Simulation summary

Within r²SCAN+rVV10, K2Pb2AsP (R3m) is found to have a hole conductivity effective mass (directional harmonic mean) of 0.459 m_0. ZrNiO3 (R-3, no. 148) was studied in r2SCAN (remark: doubtful), where its hole conductivity effective mass (directional harmonic mean) equals 1.815 m_0. wolframite-type GaTaO4 (P2/c) (+2% biaxial strain in the (010) plane, other dimensions held) was studied in HSE06 (remark: doubtful), where its hole conductivity effective mass (directional harmonic mean) equals 3.179 m_0. Within LDA, BaAgPO4 (P-421m) (remark: doubtful) is found to have a hole conductivity effective mass (directional harmonic mean) of 4.061 m_0.